Simulation summary

With PBEsol, we obtain for Co(20-21) (P63/mmc) (miscut from (10-10), no reconstruction, short first interlayer spacing on the terrace, second-lowest-energy step-edge termination (PBEsol), minimum coordination number 6 at Co) (remark: not checked against measurements) an electron work function of 4.44 eV. In the lab, Co (phase not stated) shows a work function of 5 eV (clean surface in vacuum).

With HSE06 on r2SCAN+rVV10 geometries, we obtain for the NbOI2 monolayer (NbOI2 structure type) (biaxial strain of +1%, optimized from a polar starting geometry) (remark: not checked against measurements) a valence band maximum relative to the vacuum above (at X) of -5.925 eV and a conduction band edge at Y with respect to the vacuum level above the slab of -4.074 eV.

Calculations on interstitial F next to interstitial O in diamond cubic Si (Fd-3m) (net spin 0 μB at charge +1 and 1 μB at charge 0) with HSE06 + one-dimensional multiphonon theory (remark: one charge is never the lowest (negative U); such values missed their lab check badly, and real capture can be far faster) yield a σp(T = 300 K) for direct multiphonon capture of a hole at a defect of charge 0 of 3.4e-19 cm², a σp(T = 150 K) for direct multiphonon capture of a hole at a defect of charge 0 of 1.1e-20 cm², a σp(T = 450 K) for direct multiphonon capture of a hole at a defect of charge 0 of 3e-18 cm², a direct multiphonon rate coefficient for hole capture at T = 300 K into the defect with initial charge q = 0 of 5.3e-12 cm³/s and a thermal activation energy of σp near 300 K, hole capture by the defect in charge state 0 of 0.14 eV.

Calculations on H_i in the interfacial region of HfO2 on Ge(001) (2.3 Å into the Ge from interface 2, lower (001) face of Ge against HfO2, bonded to 2 Ge at charge +1 and to 1 Ge at charge -1) with TASK (remark: one site in one model; its depth differs with its charge; the same calculation in HSE06 missed its lab check) yield a defect effective U parameter centered on charge state 0 of -1.86 eV.

Calculations on P21/c Hf0.75Zr0.25O2 with 6.25% of the cations replaced by Si (fully relaxed, single Hf23Zr7Si2O64 SQS) with r2SCAN+rVV10 yield a mean static dielectric constant at fixed strain of 17.5, a lowest principal static dielectric constant at constant strain of 15.0, an intermediate principal component of the static permittivity tensor (clamped) of 17.7 and a highest principal component of the static clamped-strain permittivity of 19.8.

With HSE06 on r2SCAN geometries, we obtain for an O atom (bonded to 1 Ga and 3 Zn; 3.52 Å from the defect) at interstitial H (charge -1; as a hydroxyl; nearest metals Zn at 2.5 Å, Ga at 2.5 Å, Zn at 2.5 Å, Ga at 2.7 Å and Zn at 3.0 Å) in amorphous In-Ga-Zn oxide (In:Ga:Zn = 1:3:6) (remark: such values missed their lab check; a learned potential made the glass; metals trap two of the electrons, and in HSE06 such forms are almost never as stable as charge +1; includes a lasting rearrangement of the glass) a NQCC C_Q for ¹⁷O of 1.55 MHz.

Calculations on γ-InSe (R3m) with Si on 3.12% of the In sites (5.3×10²⁰ cm⁻³) (bulk layered crystal, periodic array of neutral dopants, site beside 3 Se and 1 In (in its layer's upper half, along z), at the undoped r2SCAN+rVV10 lattice, site symmetry 3m, no spin-orbit coupling) with TASK on r2SCAN+rVV10 geometries (remark: not checked against measurements; another form is close in energy, and other methods may prefer it) yield a dopant-induced VB edge shift (host-core reference) of -0.054 eV, a remaining spectral weight at the top of the valence band of 97 %, a Si contribution to the valence band maximum of 0.4 %, a CBM shift upon doping, with host-core alignment of -0.111 eV, a CBM spectral weight of 95 % and a Si character of the CBM of 2.2 %.

Calculations on the reaction Y-O + NH3 → Y-NH2 + H-O of one molecule with one Y-O bond in amorphous Y2Si2O7 (at one 2.37 Å bond picked as typical, with the attacked Y bonded to 7 O, and the leaving O to 1 Si and 2 Y at angles of 87° and 129° to the bond, in the product) with r2SCAN+rVV10 (remark: a learned potential made the glass; other bonds change too; the attacked bond doesn't fully break) yield a leaving-group distance d(Y–O_lg) at the attacked Y of 2.51 angstrom, a d(Y–N) between the attacked atom and the N from the molecule of 2.44 angstrom, a distance between the N of the molecule and the transferred H of 2.93 angstrom and a leaving O–transferred H separation of 0.98 angstrom.

With HSE06, we obtain for O-site F in amorphous In-Zn mixed oxide ([In]:[Zn] = 1:1) (originally fourfold-coordinated O site, 1.95 Å to Zn, 2.07 Å to In, 2.08 Å to Zn, 2.14 Å to In) (remark: a learned potential made the glass; not checked against measurements; one site in one model) a Fermi level, counted upwards from the conduction band minimum, at which the ion takes two electrons and parts into a neutral O vacancy and a distant ion (charge +1) of 0.61 eV.

Calculations on the recoil ejection of Hf from the surface of rearranged form of bare monoclinic HfO2(001), then modified (O replaced by 2 Br: 0.9 per nm²) (kick along the outward normal to the Hf atom, which has 5 Hf-O and 1 Hf-Br bonds to the surface and lies 1.92 Å below the highest atom, 1.06 nm² cell at 0 K) with r2SCAN molecular dynamics (remark: not checked against measurements) yield an outward E_kin of HfO2 after escape (estimate for 20.01 eV recoil) of 5.48 eV and an outward E_kin of HfO2 after escape (estimate for 33.35 eV recoil) of 18.68 eV.

With ωB97M-V/C-PCM//B3LYP-D4 with no outer waters, we obtain for the complexation reaction [Mo(H2O)6]³⁺ + C2H6O7P2²⁻ = [Mo(C2H6O7P2)(H2O)4]⁺ + 2 H2O in water (ligand, in any protonation state: 1-hydroxyethane-1,1-diphosphonate) (remark: the same calculation in ωB97M-V/SMD missed its lab check) a log₁₀ K_bind (25 °C) of 37.5.

Calculations on Ru(CO)5* → Ru(CO)4* + CO* on Ru(0001) precovered with 10.1 O atoms/nm² (A = 1.59 nm²) with optB88-vdW//rev-vdW-DF2 (remark: the same calculation in rev-vdW-DF2 missed its lab check on clean surfaces' barriers) yield an ETS − E(gas-phase reactant) of -2.16 eV and a transition-state destabilisation relative to the clean surface, both energies referenced to the gas (positive = less stable) of 2.16 eV.

Calculations on Cr replacing W at a ⟨100⟩ dislocation of edge character in W (Im-3m) (b = ⟨100⟩, line direction ⟨011⟩, slip plane (011), defect spacing of 8.9 Å along the line) with RPBE on PBEsol geometries (remark: the same calculation in r2SCAN missed its lab check) yield an Eb to the dislocation, positive if attractive of 1.30 eV.

Calculations on CH4(ads) → CH3(ads) + H(ads) on Si-terminated NbSi2(10-12) at a CH3 precoverage of 7.8 nm⁻² (A = 1.53 nm²) with harmonic transition-state theory on rev-vdW-DF2 (remark: this method missed its lab check on clean surfaces' barriers; the surface itself rearranges; the layer rearranges into a higher form than its reference, and a lower one may exist; may include a further rebuilding of the surface) yield a 300 °C reverse rate constant per site at unit coverages, log10(k/s⁻¹) of 6.3.

Calculations on the pre-reactive complex for the oxidative addition reaction Pt(CH3)2(CO) + N2H4 → Pt(CH3)2(NH2)2(CO) in the gas phase (S = 0) with ωB97X-D3(BJ) yield a length of the N-N bond cleaved in the reaction of 1.43 angstrom, a Mayer bond order of the N-N bond cleaved in the reaction of 1.05, a bond distance d_Pt–N of the shorter bond created by the reaction of 2.19 angstrom, a platinum–nitrogen Mayer bond order for the shorter bond formed during the reaction of 0.39, a Pt-N distance, longer of the reaction's new bonds of 3.07 angstrom and a Mayer bond order of the longer Pt-N bond formed in the reaction of 0.00.

Calculations on Si on C's site near the interface of nitrided SiO2 on the polar faces of 4H-SiC (6.4 Å into the 4H-SiC from interface 1, the Si face, (0001), of 4H-SiC against nitrided SiO2, at a site bonded to 4 Si) with TASK (remark: one site in one model; the same calculation in HSE06 missed its lab check) yield a defect effective U parameter centered on charge state +1 of 0.47 eV.

Calculations on interstitial H in amorphous In-Sb oxide (In:Sb = 5:1) (Fermi level at the conduction band minimum, against ½H2) with HSE06 (remark: a learned potential made the glass; not checked against measurements; some of its traps are shallow in r2SCAN, and may ionise in a larger cell) yield a standard deviation of the defect formation energy across sites (q = -1) of 0.38 eV.

Calculations on the elementary step (CH3)3CNH2* → CH3C(CH2)(CH3)NH2* + H* on EtCp-covered Ir(111) (1.9 EtCp nm⁻²) (A = 1.61 nm²) with rev-vdW-DF2 (remark: this method missed its lab check on clean surfaces' barriers) yield an ETS − EIS, with the adsorbed reactant as initial state of 0.92 eV.

Calculations on antipolar o-Hf0.5Zr0.5O2 (Pbca) doped with 6.25 cat.% La and with Cl on 3.12% of the anion sites (fully relaxed, single Hf15Zr15La2O62Cl2 SQS) with r2SCAN+rVV10 (remark: not checked against measurements) yield a pseudocubic lattice parameter, shortest axis of 5.077 angstrom, a second-longest pseudocubic lattice parameter of 5.133 angstrom and a long-axis lattice parameter of the pseudocubic cell of 5.306 angstrom.

With HISS, we obtain for a substitutional germanium impurity at the gallium site complexed with a substitutional manganese impurity at the gallium site in wurtzite GaN (P63mc) (μ_tot(q = +2) = 3 μB, μ_tot(q = +1) = 4 μB) (remark: the pair isn't bound at some charges; this method missed its lab check) a (2+/+) defect level above the top of the valence band of 0.44 eV and a (2+/+) defect level below the bottom of the conduction band of 3.62 eV.

Calculations on the etch step (*Ge)(*Si)Si(OH)2 + H2O(g) + H2O(g) → (*Ge)Si(OH)3 + *SiH + H2O(g) (H2O breaking the Si-Si back bond, with a second H2O as the proton's relay; once the site has reacted with 1 H2O) on dimerized Si0.5Ge0.5(100)-(2×1) with all dimer atoms singly capped by hydrogen (at the Si (initially O 1.64/1.65 Å, Si 2.36 Å, Ge 2.41 Å) where the 2.36 Å bond breaks, 1.22 nm² cell area) with RPBE//r2SCAN+rVV10 (remark: not checked against measurements; one random arrangement of the alloy) yield an energy of co-adsorption of both molecules prior to reaction (exothermic negative) of -0.43 eV and a reaction energy E_rxn (separated reactants to separated products, best of the sites sampled) of -0.41 eV.

With LAK on r2SCAN geometries, we obtain for an O atom (bonded to 3 In and 1 Zn; to 3 In without the defect; 3.69 Å from the defect) at interstitial H (charge -1; as a hydroxyl; nearest metals Zn at 2.3 Å, Zn at 2.6 Å, In at 2.7 Å, In at 2.7 Å and In at 3.0 Å) in amorphous InZnO_x (In/Zn = 5/1) (remark: such values missed their lab check; a learned potential made the glass; it may ionize in a larger cell; metals trap two of the electrons, and in HSE06 such forms are almost never as stable as charge +1; includes a lasting rearrangement of the glass) a NQCC C_Q for ¹⁷O of 3.95 MHz.

Calculations on Cr randomly substituted for Ti in Si2Ti (Fddd) (36% of Ti sites or 11.9 defects per 100 total sites, initial magnetic moments parallel, no phonons, isotropic average) with LDA + Kubo-Greenwood on PBEsol geometries yield a spin-up residual resistivity (spin parallel to the initial moments) of 300 μΩ cm and a residual resistivity ρ_↓ of the spin channel antiparallel to the initial magnetic moments of 300 μΩ cm.

Calculations on a vacancy of N next to interstitial H in β-Si3N4 (P63/m) (on the N site with 3 Si neighbours at a mean 1.73 Å, net spin 0 μB at charge 0 and 1 μB at charge -1, in a metastable form at charge -1) with r2SCAN + one-dimensional multiphonon theory with HSE06 coupling (remark: one charge is never the lowest (negative U); from an extrapolated curve; such values missed their lab check badly, and real capture can be far faster) yield a direct non-radiative multiphonon capture cross-section for electrons at 300 K, defect initially in charge state 0 of 5.6e-16 cm².

With PBEsol at r2SCAN's lattice, we obtain for a substitutional beryllium impurity at the indium site complexed with a substitutional tin impurity at the indium site in zinc blende InP (F-43m) (defect charge 0, Cs point symmetry) a ⟨d(Be–P)⟩ (defect Be, 4 neighbors, 64-site cell, 1 k-point) of 2.266 angstrom.

Calculations on MoO2Br2 on CH3-precovered Mo(321) (7.2 CH3/nm²) (A = 1.11 nm²) with optB88-vdW//rev-vdW-DF2 (remark: the same calculation in rev-vdW-DF2 missed its lab check on clean surfaces; the layer rearranges into a higher form than its reference, and a lower one may exist; an adsorbed state may be short-lived; it may split as it lands; the search may have missed a lower arrangement of the layer) yield a ΔΔE_ads vs. clean surface (positive = weaker binding) of 2.89 eV.

Calculations on a Ga atom (neighbours O at 1.87, 1.90, 1.93, 1.97 and 1.98 Å; nearest metal In at 2.98 Å; 2.38 Å from the defect) at interstitial H (charge +1; as a hydroxyl; nearest metals Ga at 2.4 Å, In at 2.6 Å, Ga at 2.7 Å, Ga at 3.1 Å and Ga at 3.2 Å) in amorphous In-Ga-Zn-O (In:Ga:Zn = 3:2:1) with HSE06 on r2SCAN geometries (remark: such values missed their lab check; a learned potential made the glass; includes a lasting rearrangement of the glass; the sign means little, as η is near 1) yield a ⁷¹Ga QCC (C_Q) of 13.9 MHz and a quadrupolar asymmetry parameter ηQ of 0.95.

With a collision-limit estimate on ωB97M-V//PBE0-D3(BJ), we obtain for the gas-phase reaction Zr(iPr)(OMe)3 → Zr(OMe)3 + iPr (remark: not checked against measurements) an upper limit of log10 k∞ (k∞ in s⁻¹) at 400 °C of -0.3.

Calculations on Ta_Sn-doped Zn2SnO4 (P4122) at 12.5% site fraction, 1.5×10²¹ Ta/cm³ (neutral dopants in a periodic supercell, undoped r2SCAN lattice parameters, without SOC) with LAK on r2SCAN geometries (remark: not checked against measurements) yield a computed Eg (undoped host) of 2.263 eV.

Calculations on Ta on Hf's site in HfZrO4 (Pc) (polar orthorhombic phase, Hf and Zr in alternate (001) planes, charge -2, spin 1/2, about C1 symmetry, nucleus: O with 1 Ta at 2.14 Å, 2 Zr at 2.19 to 2.23 Å and 1 Hf at 2.24 Å, 2.14 Å from the atom with the most spin) with r2SCAN on HSE06 geometries (remark: this charge is never the stable one) yield a ¹⁷O quadrupole coupling constant of 1.72 MHz and an atomic spin population (Voronoi partitioning) of 0.028 electrons.

Calculations on Lu-doped tetragonal (P42/nmc) HfO2 with Lu on 6.25% of cation sites and compensating vacancies on 1.56% of O sites (on a (111) polar-phase template at +2% epitaxial strain, in its own energetically favored orientation, one Hf30Lu2O63 quasirandom configuration) with LDA (remark: the same calculation in r2SCAN+rVV10 missed its lab check; the tetragonal cell is distorted, and is tetragonal only on average) yield a mean static dielectric constant at fixed strain of 27.2, a clamped static out-of-plane κ for a fourfold axis about 55° to the film normal of 23.5, a lowest principal static dielectric constant at constant strain of 19.8, an intermediate principal component of the static permittivity tensor (clamped) of 27.9 and a highest principal component of the static clamped-strain permittivity of 33.8.

Calculations on a C atom (in C2H6Al; bonded to 3 H and Al; C-Al 1.95 Å) of the adsorbed product of the step O-H* + AlMe3 → O-AlMe2* + CH4 on fully oxygen-covered TiN(111), with the O adatoms extending the N sublattice and a third of them carrying H (1.08 nm⁻² coverage) with r2SCAN ΔSCF on r2SCAN+rVV10 geometries (remark: not checked against measurements; an idealized termination; the product may have lower forms) yield an initial-state part of the C 1s shift (relative to C bonded to 3 H and Al in gaseous AlMe3, after adding the adsorbate-free surface's work function) of -1.09 eV.